Calculated properties

bare (010) face of beta-Ga<sub>2</sub>O<sub>3</sub>, surface Ga atom (bonded to 3 O, and to Cl of the adsorbate; 0.3 Å below the adsorbate-free surface's top heavy atom) beside reacted MoO2Cl2 (split into ClMoO2 (on Ga and O) and Cl (on Ga)), coverage 0.73 per nm²
functional: r²SCAN+rVV10
remark: the surface is metastable, as it has a lower form; other products may be lower
smallest bond length d(Ga–O): 1.77 angstrom
longest Ga–O bond: 1.95 angstrom
Ga–Cl bond length to the adsorbate: 2.17 angstrom